First-principles data

When Au2SeSO8 (No. 81) is calculated with BLYP (remark: doubtful: it includes the strain energy of another functional's geometry), the energy relative to the composition-weighted average of AuSO4 and AuSeO4 in their I-4 forms is 1.445 meV per atom.